DFT results

compound & space group & system & theory & γ_surf [J m⁻²] & measured \\
\hline
alpha-Al2O3 & R-3c & (01-15) surface & DFT-r2SCAN & 2.3 & Al2O3 (R-3c): mean surface energy = 1 J/m² (from equilibrium with liquid nickel, sessile drop) \\